DFT results

Q: What does revPBE+D3(BJ) give for Ga2AlAs3 (I-4m2)?
A: The CBM effective mass is 0.06 m₀.

Task: estimate the PBE result for CuAl2 (copper dialuminide) (P-3m1) (with the lattice vectors of NiAl2).
Answer: average DOS within approximately ±0.2 eV of the Fermi level 0.229 states/eV per atom

Task: estimate the PBEsol result for rock-salt calcia (under 5 GPa).
Answer: lattice parameter along the a axis 4.706 Å, calculated density 3.574 g/cm³, mean NN distance 2.353 Å, distance from oxygen to the closest atom in its first coordination shell 2.353 Å, longest O bond length in the first coordination shell 2.353 Å and volumetric strain -3.870 %
When CaO (Fm-3m) at ambient pressure is measured, a = 4.811 Å and the density is 3.3 g/cm³ (298 K).

Q: What does PW91 give for RuCu2Al (Fm-3m)?
A: The volume is 13 Å^3/atom.